one Ar atom on free-standing monolayer 1H-WS2 with two S vacancies, one in each face and as close as they can be / HSE06-D3(BJ) on r2SCAN+rVV10 geometries (remark: r2SCAN+rVV10 missed its lab check on the few such cases measured) / energy of the physisorbed state relative to the separated adsorbate and surface -0.186 eV
AlMe2Cl adsorbed on fluorinated monoclinic HfO2(001), with 7.6 bridging F per nm², non-dissociative adsorption, θ = 0.95 nm⁻² / r2SCAN+rVV10 (remark: not checked against measurements; one of several forms of this termination; the surface is metastable, as it has a lower form) / adsorption energy with respect to 1/2 (AlMe2Cl)2(g) -1.43 eV
TMA precursor adsorbed on bare Cu2O(111), non-dissociative adsorption, θ = 0.81 nm⁻² / rev-vdW-DF2//r2SCAN+rVV10 (remark: not checked against measurements; at best metastable, as a reacted form is lower in r2SCAN+rVV10) / energy of adsorption from one-half of an isolated hexamethyldialuminum molecule -1.63 eV
H adsorbed on Si-terminated Mo3Si(110), hydrogen in the energetically favored site, area density 1.5 nm⁻² / RPBE on rescaled rev-vdW-DF2 geometries (remark: the same calculation in rev-vdW-DF2 missed its lab check on pure metals) / hydrogen adsorption energy E_ads referenced to gas-phase 1/2 H2 (negative values are exothermic) 0.05 eV
AlMe3 adsorbed on bare bixbyite Y2O3(111), non-dissociative adsorption, θ = 0.52 nm⁻² / rev-vdW-DF2//r2SCAN+rVV10 (remark: not checked against measurements) / energy of adsorption from one-half of an isolated hexamethyldialuminum molecule -2.11 eV
one CH4 molecule on free-standing monolayer h-BN with a triangular nine-atom hole (six B and three N) whose 9 rim atoms each carry one H / rev-vdW-DF2 on r2SCAN+rVV10 geometries (remark: r2SCAN+rVV10 missed its lab check on the few such cases measured) / energy of the physisorbed state relative to the separated adsorbate and surface -0.168 eV
AlMe3 adsorbed on fluorinated wurtzite ZnO(10-10), with 11.9 F per nm², non-dissociative adsorption, θ = 0.75 nm⁻² / RPBE-D3//r2SCAN+rVV10 (remark: not checked against measurements; the surface is metastable, as it has a lower form; a bond of the surface opens) / energy of adsorption from one-half of an isolated hexamethyldialuminum molecule -1.04 eV
adsorbed H atom on CoSi(100) with mixed Co–Si termination, hydrogen in the energetically favored site, area density 1.3 nm⁻² / rev-vdW-DF2 (remark: this method missed its lab check on pure metals; the clean slab may be magnetic) / hydrogen adsorption energy E_ads referenced to gas-phase 1/2 H2 (negative values are exothermic) -0.23 eV